NbLuO4 [P-4m2] by r2SCAN => formation energy -3.3 eV per atom
GeSc2SeTe3 [Imm2] by PET-MAD-S 1.6 (machine-learned potential) => formation energy -1.0 eV per atom
AlGaIn3Sb5 [Cm] by PBE => formation energy -0.1 eV per atom
Nb5TaAsP5 [Cm] by r2SCAN (remark: doubtful: it includes the strain energy of another functional's geometry) => formation energy -1.0 eV per atom
SbAlP2 [R3m] by MACE-MPA-0 (machine-learned potential) => formation energy -0.1 eV per atom
BiNiCu2 [Fm-3m] by r2SCAN+rVV10 => formation energy 0.4 eV per atom
Pb6SeS2Te3 [P31m] by r2SCAN => formation energy -0.4 eV per atom
AlGaInP3 [P3m1] by PW91 => formation energy -0.4 eV per atom
ZrGe2N4 [R3m] by WC => formation energy -0.6 eV per atom
NbYO4 [P-4m2] by MACE-MPA-0 (machine-learned potential) => formation energy -3.0 eV per atom
HfSiC2 [P63mc] by vdW-DF-cx (remark: doubtful: it includes the strain energy of another functional's geometry) => formation energy -0.1 eV per atom
AuAsSn2O6 [Pmm2] by WC (remark: doubtful: it includes the strain energy of another functional's geometry) => formation energy -0.9 eV per atom
ordered Sn0.5Si0.5O2 [C2221] by rSCAN (remark: doubtful: it includes the strain energy of another functional's geometry) => formation energy -2.2 eV per atom
anti-Ruddlesden-Popper Ca4Sb2O [I4/mmm] by MACE-MPA-0 (machine-learned potential) => formation energy -1.7 eV per atom
YNiSi3 [Cmmm] by PBE (remark: doubtful: it includes the strain energy of another functional's geometry) => formation energy -0.7 eV per atom
CoVSi [P-62m] by LDA (remark: doubtful: it includes the strain energy of another functional's geometry) => formation energy -0.6 eV per atom
InYSb2N4 [Pmm2] by AM05 (remark: doubtful: it includes the strain energy of another functional's geometry) => formation energy -0.1 eV per atom
NbTi4N5 [Immm] by PBE (remark: doubtful: it includes the strain energy of another functional's geometry) => formation energy -1.6 eV per atom
ScGeInTe4 [I-4m2] by BLYP (remark: doubtful: it includes the strain energy of another functional's geometry) => formation energy -0.3 eV per atom
Ba2Co3As2P2 [Ibam] by PBE => formation energy -0.7 eV per atom
double perovskite Pb2ScSbO6 by MACE-MPA-0 (machine-learned potential) => formation energy -2.0 eV per atom
SnIn3Au2 [R-3m], ordered R-3m structure with 50% unlike-atom pairs by r2SCAN+SOC (remark: doubtful: it includes the strain energy of another functional's geometry) => formation energy -0.3 eV per atom
Pb3Sn2ZnS6 [P4mm] by r2SCAN => formation energy -0.5 eV per atom
ZnPbPAs [I212121] by PET-OMAD-S (machine-learned potential) => formation energy 0.0 eV per atom